Simulation summary

## CoNi5 (space group P4/mmm), +1.6% uniaxial strain along [110]
MEAM (force field) results
total energy per atom referenced to zero strain: 1.417 meV atom⁻¹
uniaxial stress (tension positive): 2.621 GPa

## alpha-rhombohedral boron, (0001)-plane biaxial strain: +1.2%
OFR2 results
total energy per atom referenced to zero strain: 3.251 meV atom⁻¹
avg. in-plane stress (+ = tension): 6.208 GPa